DFT results

C14H12N2O4 (space group P-1, #2) (-1.6% isotropic strain within the (001) plane) was studied in HSE06+D3 (remark: doubtful: the cell may not be fully relaxed), where its theoretical band-gap energy equals 4.2 eV.